formula, symmetry, case, method, remark, result
low-cristobalite SiO2(101) carrying 4.9 single silanol (≡Si–OH) sites per nm², -, "etch step (*O)2(*S)SiF + HF(g) + NH3(g) → (*O)2SiF2 + *SH + NH3(g) (HF breaking the Si-S back bond, with NH3 as the proton's relay; S in place of one of the site's O neighbours), periodic slab with a lateral area of 1.63 nm²", r2SCAN+rVV10, -, zero-point energy correction to the TS energy with respect to the isolated reactants 0.11 eV; ZPE(separated products) − ZPE(separated reactants) 0.06 eV
A-type lanthana, -, "strontium-fluorine pair (SrLa–FO), charge +1, spin 1/2, on the O site with 6 La at a mean 2.73 Å, about C1 symmetry, nucleus: Sr with 6 O at 2.38 to 2.83 Å and 1 F at 2.82 Å, part of the defect, 2.83 Å from the atom with the most spin", DD-PBE0 on HSE06 geometries, "a lower, rearranged state exists; the isotropic part lacks core polarization", strontium-87 Fermi-contact hyperfine coupling 4.18 MHz; ⁸⁷Sr anisotropic hyperfine coupling b (A∥ = a + 2b) -0.72 MHz
one adsorbed ruthenium atom at a step with a triangular microfacet (B type) on the (111) surface of gold, -, -, transition-state theory on RPBE with r2SCAN+rVV10's prefactor, "the same calculation in r2SCAN+rVV10 missed its lab check on barriers; a lower site may have been missed; the adatom is metastable, as it's lower once it enters or rearranges the surface", hop frequency per pathway for crossing the descending step at 25 °C 1.2e+07 s⁻¹; hop frequency per pathway for crossing the descending step at 100 °C 1.4e+08 s⁻¹; hop frequency per pathway for crossing the descending step at 250 °C 2.3e+09 s⁻¹; hop frequency per pathway for crossing the descending step at 400 °C 1.1e+10 s⁻¹
3C-silicon carbide, "F-43m, #216", "chromium dopant on a silicon site (CrSi), 3C polytype, charge +1, spin 1/2, about D2d symmetry, nucleus: Si with 4 C at 1.88 to 1.92 Å, 3.09 Å from the atom with the most spin, mean of 4 alike", r2SCAN on HSE06 geometries, the isotropic part lacks core polarization, ²⁹Si Fermi contact term -5.37 MHz; axial spin-dipolar term b of the ²⁹Si A-tensor (A∥ = a_iso + 2b) 0.87 MHz
Gd-substituted polar orthorhombic HfO2 with Gd on 6.25% of cation sites and 1.56% of the O sites vacant to compensate it, -, "(111)-oriented film at -1% epitaxial strain, biaxial, one Hf30Gd2O63 special quasirandom structure, uniform switching through the Pbcm phase, oxygen ions passing through the cation planes", r2SCAN+rVV10, not checked against measurements, "barrier height for polarization switching 154.1 meV per formula unit; energy of the polarization-reversed state with respect to the starting state, for a fixed dopant arrangement 6.5 meV per formula unit; spontaneous polarisation along c, taken as half the switched charge 66.1 μC/cm²; projection of the spontaneous electric polarisation onto the film normal 38.9 μC/cm²"
transition state of the gas-phase oxidative addition NbCp(CO)3 + CH3OH → NbH(CH3O)Cp(CO)3, -, singlet PES, ωB97X-D3(BJ), -, imaginary frequency magnitude 1309 cm⁻¹; carbon–hydrogen interatomic distance for the additional bond joining the reactants 1.60 Å; Mayer bond order of the additional C–H bond between the two reactants 0.26; Σq_Hirshfeld (atoms of reactant 1) 0.18 e
clean Ir(111) surface, -, "C atom (bonded to 3 H and C; one of 4 alike) of intact adsorbed SiH2(NEt2)2, areal coverage of 0.63 per square nanometer", RPBE ΔSCF on r2SCAN+rVV10 geometries, "its lab check passed, but had no case like this; at best metastable, as a reacted form is lower", BE(C 1s) relative to the Fermi edge with single-line experimental calibration 284.20 eV
"substrate-free ZrO2 film with a thickness of 6 cation layers, cut parallel to the (001) plane of the polar Pca21 crystal", -, "polar axis [001], 1×2 slab with 2 OH⁻ added to the positively poled face and 2 H⁺ to the negatively poled face, 1 Zr replaced by Zn and 1 O removed per 53 Å² cell, Zn in the outermost cation layer of the negatively poled face", LDA on r2SCAN+rVV10 geometries, the same calculation in r2SCAN+rVV10 missed its lab check; the doped film is only metastable with the dopants in the middle; includes a rearrangement of a face with the dopants in the middle, "ΔE_seg from the slab center, negative if favorable -1.162 eV per Zn"
hydroxylated m-HfO2(001) with 7.6 bridging OH per nm², -, "reaction O-H* + SiH2(NEt2)2 → O-SiH2(NEt2)* + HNEt2 (first ligand exchange), periodic cell with a 1.06 nm² cross section", rev-vdW-DF2//r2SCAN+rVV10, r2SCAN+rVV10 missed its lab check on barriers, "effective activation barrier E_eff (maximum height of any state above any preceding state, desorption included) 0.60 eV"
GaSb, F-43m, "in shear on (111) along [-1-12], other stresses relaxed", r2SCAN, -, stored elastic energy under 21% shear deformation 123.3 meV atom⁻¹; stored elastic energy under 24.5% shear deformation 164.9 meV atom⁻¹; stored elastic energy under 26.8% shear deformation 193.0 meV atom⁻¹; stored elastic energy under 28% shear deformation 208.3 meV atom⁻¹; stored elastic energy under 29.8% shear deformation 229.7 meV atom⁻¹; stored elastic energy under 31.5% shear deformation 250.1 meV atom⁻¹
"gallium zinc oxide (amorphous, 5 Ga per 1 Zn)", -, "O atom (neighbours Ga at 1.87 Å (which has 5 O), Ga at 1.90 Å (3 O), Ga at 1.91 Å (3 O); 2.25 Å from the defect) at an O vacancy with one H 2.8 Å away (charge -1; as H on metal; the missing O was bonded to 3 Ga; the metals nearest to the vacant site are Ga at 1.5 Å, Ga at 1.6 Å, Ga at 2.3 Å, Ga at 2.9 Å and Ga at 3.1 Å)", LAK ΔSCF on r2SCAN geometries, "not checked against measurements; a learned potential made the glass; metals trap two of the electrons; without the cell's charged background, about 0.2 eV higher per unit of positive charge", O 1s binding energy relative to the average for oxygen in the defect-free film -0.68 eV
initially adsorbate-free Ru(0001) slab with Cl added at an areal density of 4.0 nm⁻², -, "recoil ejection of RuCl from the surface, kick along the outward normal to the group fragment of 1 Ru and 1 Cl as a whole with ligands that it shared with its neighbours, which has 9 Ru-Ru and 2 Cl-Ru bonds to the surface and whose Ru lies 1.95 Å below the highest atom, 0.76 nm² cell at 0 K, one trajectory after a recoil of 9.425 eV", r2SCAN molecular dynamics, -, kinetic energy of the fragment of 1 Ru and 1 Cl along the normal (at 154.68 fs) 1.04 eV; kinetic energy of the fragment of 1 Ru and 1 Cl along the normal (at 199.32 fs) 0.64 eV; kinetic energy of the fragment of 1 Ru and 1 Cl along the normal (at 257.37 fs) 0.41 eV